With ωB97M-V/SMD//B3LYP-D4, we obtain for the aqueous cleavage of the Si-Si bond of SiH3-SiH3 (a cluster model of silicon) by water (helped by F⁻) (3 further explicit waters, etchant at 1 mol/L, direct path with no adduct) (remark: this method missed its lab check; rough, as its top isn't a saddle) a Δ‡G at 25 °C (greatest increase from the reactants or any preceding local minimum) of 102.3 kJ/mol, a log10(k_Eyring/s⁻¹) per bond at 25 °C with 1 mol/L etchant of -5.1 and a decimal logarithm of the second-order Eyring rate coefficient per bond in dm³ mol⁻¹ s⁻¹ at 25 °C and infinite dilution of -5.1.